First-principles data

| crystal | symmetry | case | theory | remark | distance from the Mg atom to its nearest neighbour, P (charge 0) [Å] |
|---|---|---|---|---|---|
| cubic ordered In0.25Al0.75P | P-43m, #215 | interstitial Mg atom (Mg_i), atomically ordered alloy | DD-RSH-CAM | this charge state isn't settled | 2.34 |